{"formula": "[Cd(C6H4O2)(H2O)3] in aqueous solution", "case": "square pyramidal, singlet, ligand bound by 2 phenolic O; ligand, in any protonation state: catecholate", "xc": "B3LYP-D4/C-PCM with 12 explicit outer waters", "mean bond length from Cd to the ligand's phenolic O [Å]": 2.240, "mean Cd–O(water) bond distance [Å]": 2.306, "no. of H-bonds donated to outer H₂O": 6, "number of H-bonds accepted by the solute from the outer waters": 6}
{"formula": "Ge-Ge bond cleavage by F⁻ in the germanium cluster model GeH(GeH3)(OH)-GeH3 in water", "case": "3 further explicit waters, etchant at 1 mol/L, an alternative to the lowest path found, associative path", "xc": "r²SCAN-D4/SMD//B3LYP-D4", "remark": "this method missed its lab check; rough, as a constrained structure stands in for a saddle; ωB97M-V's barriers for Ge and SiGe are far above those from measured etch rates", "activation free energy at 25 °C (largest rise from the reactants or any earlier minimum) [kJ mol⁻¹]": 112.7}
{"formula": "LaLuO3 crystallized in a perovskite lattice", "case": "stress-free, space group Pnma, pseudocubic axes a ≤ b ≤ c, single domain at 0 K and fixed strain", "xc": "r²SCAN+rVV10 with its own Born charges and ε∞", "static ε_r (E ∥ a)": 32.5, "ε_b(0)": 26.5, "static relative permittivity along the c axis": 26.5}
{"formula": "gas-phase dissociation TaCl2(OMe)⁻ → TaCl2⁻ + OCH3", "xc": "ωB97M-V//ωB97X-D3(BJ)", "remark": "not checked against measurements; a ground state's spin is unsure", "fragmentation energy at 0 K [eV]": 4.20}
{"formula": "H-terminated Si(110) (one H per surface Si atom)", "case": "etch step (*Si)(*SiH)2SiH + HCl(g) → (*Si)(*SiH)SiHCl + *SiH2 (HCl breaking the Si-Si chain bond), 1.25 nm² cell", "xc": "rev-vdW-DF2//r²SCAN+rVV10", "remark": "r2SCAN+rVV10 missed its lab check on barriers", "E_a (from the adsorbed state) [eV]": 1.67, "saddle-point energy relative to the separated-reactant asymptote [eV]": 1.52, "reverse activation barrier [eV]": 1.39, "overall forward barrier (maximum energy rise between any two states in reaction order) [eV]": 1.67}
{"formula": "fluorinated α-Al2O3(0001) with 15.3 μ-F per nm², after adsorbing 4.4 HF/nm²", "case": "removal of one surface atom as AlF3(g), 1.37 nm² cell", "xc": "RPBE//r²SCAN+rVV10", "remark": "not checked against measurements; a rebuilt layer, which a real surface needn't reach; an upper bound", "E_removal (easiest site found, any ligands from the surface) [eV]": 1.91}
{"formula": "wurtzite BeO", "case": "complex formed by nitrogen at the oxygen position and a vacancy on the oxygen sublattice (NO–VO), in the lowest form on its migration path", "xc": "HSE06", "remark": "a rival form or path lies close; not checked against measurements", "trace of the relaxation volume tensor for q = +1, E_F at the VBM [Å^3]": 6.7, "relaxation volume ΔV_rel of the +1 charge state, Fermi energy at the conduction band edge [Å^3]": 14.7}
{"formula": "SiO2 on Si(001) (model 3)", "case": "Si dangling bond (backed by three Si, a centre of the Pb family) near the interface, 0.9 Å into the Si from interface 1", "xc": "r²SCAN", "remark": "one site in one model; the same calculation in HSE06 failed its lab check", "defect effective U parameter centered on charge state 0 [eV]": 0.74}
{"formula": "monoclinic Ga2O3", "case": "complex formed by indium at the gallium position and interstitial hydrogen (In_{Ga}–H_{i}), charge +1, at a 6-fold site of Ga, C1 symmetry, local vibrational mode: the 3rd highest of 3, a bend or wag of H across its bond to O", "xc": "PBEsol at r²SCAN's lattice", "remark": "may lie within the host's longitudinal optical band", "harmonic vibrational frequency (80-site supercell, single k-point) [cm-1]": 917}
{"formula": "clean molybdenum (110) surface", "case": "inhibitor layer of acetylacetone (enol) (bound by Hacac → C5H7O2* + ½ H2), 1.54 nm² cell, 0.7 molecules per nm²", "xc": "r²SCAN+rVV10", "remark": "this form may be reached only by further steps", "vacuum level relative to the Fermi level, E_vac − E_F [eV]": 4.31}
{"formula": "monoclinic Bi5Cu4S10", "sg": "C2/m, no. 12", "case": "r2SCAN structure, axes b < c < a", "xc": "HSE06 + Boltzmann transport with a constant mean free path", "remark": "the same calculation in r2SCAN missed its lab check; so anisotropic that a polycrystal's value can lie far from the mean", "apparent carrier concentration from the magnitude of the mean Hall coefficient at 295 K [×10²² cm⁻³]": 0.252, "Hall mobility per nm of mean free path at 295 K [cm2/V·s]": 3.54}
{"formula": "a-In–Ga–Zn–O with cation ratio In:Ga:Zn = 1:3:6", "case": "Ga atom (neighbours O at 1.86, 1.89 and 1.90 Å; nearest metal Ga at 2.65 Å; 1.73 Å from the defect) at an O vacancy holding one H (charge 0; as H on metal; the missing O was bonded to 1 In, 2 Ga and 1 Zn; nearest metals Ga at 1.7 Å, Ga at 1.9 Å, Zn at 1.9 Å, In at 2.6 Å and Ga at 3.2 Å)", "xc": "r²SCAN", "remark": "a learned potential made the glass; this form is never the stable one in HSE06", "s-projected atomic spin population (PAW sphere) [electrons]": 0.067, "p contribution to the atom's net spin in its projector augmented-wave (PAW) sphere [electrons]": 0.067, "local d spin magnetization in the PAW sphere [electrons]": 0.012}
{"formula": "5-layer stack of MoS2 in AbA BcB CaC BcB AbA stacking", "case": "sites lettered from the bottom, anions in capitals", "xc": "LDA", "remark": "not checked against measurements", "VBM relative to the vacuum level above [eV]": -5.299, "E_C − E_vac,top [eV]": -4.501}
{"formula": "a-In–Ga–Zn–O with cation ratio In:Ga:Zn = 2:1:2", "case": "O atom (bonded to 1 In, 2 Ga and 1 Zn; to 2 Ga and 1 Zn without the defect; 3.94 Å from the defect) at interstitial H (charge -1; as a hydroxyl; nearest metals Zn at 2.3 Å, In at 2.5 Å, Zn at 2.5 Å, In at 2.6 Å and Ga at 2.7 Å)", "xc": "HSE06 on r²SCAN geometries", "remark": "such values missed their lab check; a learned potential made the glass; it may ionize in a larger cell; metals trap two of the electrons, and in HSE06 such forms are almost never as stable as charge +1; includes a lasting rearrangement of the glass", "¹⁷O QCC (C_Q) [MHz]": 2.47}
{"formula": "bond cleavage in gaseous AsF2⁻ yielding AsF⁻ and a neutral F atom", "xc": "ωB97M-V//ωB97X-D3(BJ)", "remark": "not checked against measurements", "fragmentation energy at 0 K [eV]": 4.71}
{"formula": "α-quartz SiO2(0001) with 9.7 F per nm²", "case": "recoil ejection of O from the surface, kick along the outward normal to the O atom, which has 2 O-Si bonds to the surface and lies 1.87 Å below the highest atom, 1.44 nm² cell at 0 K, one trajectory after a recoil of 12.62 eV", "xc": "r²SCAN molecular dynamics", "magnetization integrated over the atomic spheres of the O at 69.94 fs [Bohr magnetons]": 1.58, "magnetization integrated over the atomic spheres of the O at 90.94 fs [Bohr magnetons]": 1.57, "magnetization integrated over the atomic spheres of the O at 114.94 fs [Bohr magnetons]": 1.57}
{"formula": "AlN (amorphous)", "case": "one Kr atom, at one cell's lowest site, centred 0.85 Å from the nearest atom of the undisturbed glass, closest contact Kr to Al 2.40 Å", "xc": "rev-vdW-DF2 on r²SCAN+rVV10 geometries", "remark": "not checked against measurements; a learned potential made the glass; bonds of the glass change", "ΔE_sol (free gas → dissolved state, negative if exothermic) [eV]": 4.30}
{"formula": "scission of RhF4* into RhF3* and F* on Si-terminated MnP-type RhSi(011) (cell axes ordered b < a < c)", "xc": "RPBE//rev-vdW-DF2", "remark": "this method puts whole depositions too far uphill", "reaction energy for separately adsorbed reactants and products [eV]": -1.53}
{"formula": "H3PO4-promoted Si–N hydrolysis of the silicon nitride model cluster Si(NH2)3-NHSiH3 in water", "case": "3 further explicit waters, etchant at 1 mol/L, associative path", "xc": "LC-ωPBE-D3(BJ)/SMD//B3LYP-D4", "remark": "this method missed its lab check; probably overstates the barrier, as another protonated group would leave first; ωB97M-V's Si-N barriers are far below those from measured etch rates", "activation free energy at 25 °C (largest rise from the reactants or any earlier minimum, on or off the pathway) [kJ mol⁻¹]": 89.7, "log10 of the per-bond transition state theory rate in s⁻¹ at 25 °C in 1 M etchant": -2.9}
{"formula": "PBr⁺ + O + 2e⁻ channel in electron ionization of gaseous POBr", "xc": "B2GP-PLYP-D3(BJ)//ωB97X-D3(BJ)", "remark": "not checked against measurements", "thermodynamic threshold energy at 0 K [eV]": 15.30}
{"formula": "SH-for-Se substitution in a free-standing octahedral (1T) PtSe2 monolayer", "xc": "HSE06", "highest thermodynamically stable charge state [e]": 1, "minimum stable charge state [e]": -1}
{"formula": "the aqueous cleavage of the Si-O bond of Si(OSiH3)2(CH3)-OSiH3 (a cluster model of a low-k organosilicate) by HF2⁻", "case": "3 further explicit waters, etchant at 1 mol/L, associative path", "xc": "ωB97M-V/C-PCM//B3LYP-D4", "remark": "this method missed its lab check; the change with temperature is unreliable", "log10 of the per-bond transition state theory rate in s⁻¹ at 80 °C in 1 M etchant": 1.4}
{"formula": "a-In–Ga–Zn–O with cation ratio In:Ga:Zn = 4:1:1", "case": "O atom (bonded to 3 In and 1 Zn; 3.07 Å from the defect) at an O vacancy holding one H (charge -1; as H on metal; the missing O was bonded to 3 In and 1 Ga; nearest metals In at 1.6 Å, In at 1.7 Å, In at 2.5 Å, In at 3.3 Å and In at 3.4 Å)", "xc": "HSE06 on r²SCAN geometries", "remark": "such values missed their lab check; a learned potential made the glass; it may ionize in a larger cell; metals trap two of the electrons, and in HSE06 such forms are almost never as stable as charge +1", "¹⁷O QCC (C_Q) [MHz]": 3.81}
{"formula": "decomposition step of surface-bound cyclic CH2CH2CH2CH2CH2CH to cyclic CH2CH2CH2CH2CHCH plus adsorbed H on Ni(111)", "xc": "rev-vdW-DF2", "remark": "this method missed its lab check", "transition-state energy relative to the adsorbed reactant [eV]": 0.37}